r²SCAN+rVV10 with HSE06 band edges run on NaPrTe2 in Fd-3m, V on Pr's site, in the growth that favours it most finished: defect formation energy at mid-gap = 0.82 eV
r²SCAN with HSE06 band edges run on alpha-strontium carbodiimide, native N interstitial (N_i), growth conditions most conducive to defect formation finished: defect formation energy at mid-gap = 4.23 eV
r²SCAN with HSE06 band edges run on cubic barium zirconium oxide in Pm-3m, O monovacancy (VO), growth conditions most conducive to defect formation (remark: further charges may be stable) finished: defect formation energy at mid-gap = -1.89 eV
r²SCAN+rVV10 with HSE06 band edges run on CdCu2SSnTe3 in Cm, H at an interstitial site (H_i), growth conditions most conducive to defect formation (remark: further charges may be stable) finished: defect formation energy at mid-gap = 1.52 eV
r²SCAN+rVV10 with HSE06 band edges run on rock-salt PbTe in Fm-3m, N on Te's site, in the growth that favours it most finished: defect formation energy at mid-gap = 3.30 eV
r²SCAN with HSE06 band edges run on Pb2NbO2(SeO3)2Cl in P21, O vacancy, site 2a at 0.33 0.51 0.76, in the growth that favours it most (remark: further charges may be stable) finished: defect formation energy at mid-gap = 1.30 eV
r²SCAN with HSE06 band edges run on K2(OH)Br in P21/m, Se on Br's site, in the growth that favours it most finished: defect formation energy at mid-gap = 0.85 eV
r²SCAN with HSE06 band edges run on Y2Mo4O15 in P21/c, interstitial H, in the growth that favours it most (remark: further charges may be stable) finished: defect formation energy at mid-gap = -0.05 eV
r²SCAN+rVV10 with HSE06 band edges run on AgTeTl in Pnma, Te-on-Tl antisite (TeTl), growth conditions most conducive to defect formation finished: defect formation energy at mid-gap = 0.67 eV
r²SCAN+rVV10 with HSE06 band edges run on MgHgTe2 in I-42d, Hg on Mg's site, in the growth that favours it most finished: defect formation energy at mid-gap = -0.01 eV
r²SCAN with HSE06 band edges run on BeS5Zn4 in I-4m2, Be-on-Zn antisite (BeZn), Wyck. 4e, frac. coords 0 0 0.2, defect's lowest-energy growth limit finished: defect formation energy at mid-gap = 0.10 eV
r²SCAN with HSE06 band edges run on Cd2MgO4Zn in Imma, O monovacancy (VO), 8i, frac. coords. 0.23 0.25 0.49, growth conditions minimizing the defect's E_form (remark: further charges may be stable) finished: defect formation energy at mid-gap = -0.46 eV
r²SCAN with HSE06 band edges run on Ba4O9Ta2 in P6_3/m, substitutional K on the Ba site (KBa), defect at 4f (1/3, 2/3, 0.13), optimal synthesis conditions for its formation (remark: further charges may be stable) finished: defect formation energy at mid-gap = -0.45 eV
r²SCAN+rVV10 with HSE06 band edges run on AsCdInS in R3m, substitutional Ni on the In site (NiIn), growth conditions most conducive to defect formation finished: defect formation energy at mid-gap = 1.76 eV
r²SCAN with HSE06 band edges run on Bi2CuO6Sb in P2_1/c, substitutional N on the O site (NO), Wyck. 4e, frac. coords 0.36 0.05 0.23, defect's lowest-energy growth limit (remark: further charges may be stable) finished: defect formation energy at mid-gap = 2.30 eV
r²SCAN+rVV10 with HSE06 band edges run on BiInS2Te in P2_1/m, substitutional Ni on the In site (NiIn), growth conditions most conducive to defect formation (remark: further charges may be stable) finished: defect formation energy at mid-gap = 0.66 eV